Calculated properties

Crystal; Symmetry; Case; Method; Remark; Classical capture barrier from the configuration-coordinate curves (electron capture at charge -1) [eV]; Marcus capture barrier (electron capture at charge -1) [eV]
monoclinic HfO2; P2_1/c; B at an interstitial site (B_i), spin magnetic moments of 0 and 1 μB in charge states -1 and -2, respectively; r²SCAN; "one charge is never the lowest (negative U); from an extrapolated curve; such barriers missed their lab check, and real ones can be far lower"; 0.23; 0.23